Calculated properties

r²SCAN gives Si_C at the C core of the Lomer edge dislocation in cubic SiC (space group F-43m) (Burgers vector 1/2⟨110⟩, line along ⟨110⟩, glide plane (001), core structure: 5/7 ring, one defect per 12.3 Å of line) (remark: not checked against measurements; the crystal between the cell's cores is strongly sheared) a transition level above the bulk valence band (+1/0, in the bulk) of 0.12 eV.
r²SCAN gives Co on Ga's site at the threading screw (c-type) dislocation in GaN (space group P63mc) (Burgers vector [0001], line along [0001], lowest core structure found, one defect per 10.4 Å of line) (remark: not checked against measurements) a transition level above the bulk valence band (+1/0, at the core) of 1.43 eV, a transition level above the bulk valence band (0/-1, at the core) of 2.18 eV, a transition level above the bulk valence band (+1/0, in the bulk) of 0.14 eV and a transition level above the bulk valence band (0/-1, in the bulk) of 1.27 eV.